V,N-codoped polar orthorhombic ZrO2 (Pca2₁) with V on 3.12% of cation sites and N on 1.56% of anion sites, stress-free, one Zr31VO63N SQS, homogeneous ferroelectric reversal, oxygen shifting across the cation planes via the Pbcm phase by GGA-PBEsol (remark: the same calculation in r2SCAN+rVV10 missed its lab check; real films switch at far lower fields) → E_c,int from the path's maximum slope, forward direction 13.4 MV/cm, intrinsic switching field from the maximum slope of the energy path, backward 13.5 MV/cm
HfO2:Nd (Pca2₁, 6.25% cation-site substitution, 1.56% of O sites vacant for charge balance), biaxially strained (-2%) (001) film, single Hf30Nd2O63 SQS, coherent polarization reversal through the tetragonal structure by GGA-PBEsol (remark: the same calculation in r2SCAN+rVV10 missed its lab check; the tetragonal structure is distorted; real films switch at far lower fields) → E_c,int from the path's maximum slope, forward direction 21.9 MV/cm, intrinsic switching field from the maximum slope of the energy path, backward 12.4 MV/cm
wurtzite AlN:Hf with 6.25% cation-site substitution and 2.08% of cation sites vacant for charge compensation, uniform switching path through layered-hexagonal, (0001) film, ε_biax = +3%, one quasirandom Al44Hf3N48 cell by GGA-PBEsol (remark: the same calculation in r2SCAN+rVV10 missed its lab check; real films switch at far lower fields) → E_c,int from the path's maximum slope, forward direction 14.0 MV/cm, intrinsic switching field from the maximum slope of the energy path, backward 14.1 MV/cm
ZrO2:Ga (Pca2₁, 6.25% cation-site substitution, 1.56% of O sites vacant for charge balance), (001)-oriented film at -1% epitaxial strain, biaxial, one Zr30Ga2O63 special quasirandom structure, uniform switching through the Pbcm phase, oxygen ions passing through the cation planes by r²SCAN (remark: the same calculation in r2SCAN+rVV10 missed its lab check; real films switch at far lower fields) → E_c,int from the path's maximum slope, forward direction 15.2 MV/cm, intrinsic switching field from the maximum slope of the energy path, backward 12.3 MV/cm
Hf0.5Zr0.5O2 (polar orthorhombic, No. 29) doped with Ba and Ta on 6.25% and 12.5% of the cation sites respectively, mechanically free, single SQS configuration Hf13Zr13Ta4Ba2O64, uniform polarization flip, spacer layers turn polar and polar layers turn into spacers by r²SCAN (remark: the same calculation in r2SCAN+rVV10 missed its lab check; another path to the same state is lower; real films switch at far lower fields) → E_c,int from the path's maximum slope, forward direction 7.8 MV/cm, intrinsic switching field from the maximum slope of the energy path, backward 6.5 MV/cm
w-ZnO:Ca with Ca at 25% of cation sites, uniform switching path through layered-hexagonal, (0001) film, ε_biax = +3%, one quasirandom Zn36Ca12O48 cell by r²SCAN (remark: the same calculation in r2SCAN+rVV10 missed its lab check; real films switch at far lower fields) → E_c,int from the path's maximum slope, forward direction 11.7 MV/cm, intrinsic switching field from the maximum slope of the energy path, backward 11.3 MV/cm
Hf0.5Zr0.5O2 (polar orthorhombic, No. 29) doped with Ge and Ti on 3.12% and 3.12% of the cation sites respectively, mechanically free, single SQS configuration Hf15Zr15GeTiO64, uniform polarization flip, spacer layers turn polar and polar layers turn into spacers by r²SCAN (remark: the same calculation in r2SCAN+rVV10 missed its lab check; another path to the same state is lower; real films switch at far lower fields) → E_c,int from the path's maximum slope, forward direction 8.8 MV/cm, intrinsic switching field from the maximum slope of the energy path, backward 8.9 MV/cm
HfO2 (polar orthorhombic, No. 29) doped with Mg and Mo on 6.25% and 6.25% of the cation sites respectively, mechanically free, single SQS configuration Hf28Mg2Mo2O64, uniform polarization flip, spacer layers turn polar and polar layers turn into spacers by r²SCAN+rVV10 (remark: this method missed its lab check; another path to the same state is lower; real films switch at far lower fields) → E_c,int from the path's maximum slope, forward direction 14.6 MV/cm, intrinsic switching field from the maximum slope of the energy path, backward 11.9 MV/cm
wurtzite GaN co-doped with Sr (4.17% of cation sites) and Ge (4.17% of cation sites), 0 GPa, one Ga44Sr2Ge2N48 quasirandom supercell, spatially uniform +P to −P switching through P6_3/mmc by GGA-PBEsol (remark: the same calculation in r2SCAN+rVV10 missed its lab check; real films switch at far lower fields) → E_c,int from the path's maximum slope, forward direction 40.7 MV/cm, intrinsic switching field from the maximum slope of the energy path, backward 41.2 MV/cm
wurtzite AlN co-doped with Ga (12.5% of cation sites) and Lu (12.5% of cation sites), 0 GPa, one Al36Ga6Lu6N48 quasirandom supercell, spatially uniform +P to −P switching through P6_3/mmc by DFT-LDA (remark: the same calculation in r2SCAN+rVV10 missed its lab check; real films switch at far lower fields) → E_c,int from the path's maximum slope, forward direction 24.8 MV/cm, intrinsic switching field from the maximum slope of the energy path, backward 25.1 MV/cm
ZrO2:Mg (Pca2₁, 6.25% cation-site substitution, 3.12% of O sites vacant for charge balance), (001)-oriented film at +2% epitaxial strain, biaxial, one Zr30Mg2O62 special quasirandom structure, uniform switching through the Pbcm phase, oxygen ions passing through the cation planes by r²SCAN (remark: the same calculation in r2SCAN+rVV10 missed its lab check; includes an atom's hop to another site; real films switch at far lower fields) → E_c,int from the path's maximum slope, forward direction 16.1 MV/cm, intrinsic switching field from the maximum slope of the energy path, backward 15.5 MV/cm
polar orthorhombic (Pca21) ZrO2 with N on 1.56% of the anion sites and F on 1.56% of the anion sites, stress-free, Zr32O62NF cell, uniform polarization reversal with oxygen crossing the cation planes, through Pbcm by DFT-LDA (remark: the same calculation in r2SCAN+rVV10 missed its lab check; real films switch at far lower fields) → E_c,int from the path's maximum slope, forward direction 15.6 MV/cm, intrinsic switching field from the maximum slope of the energy path, backward 15.5 MV/cm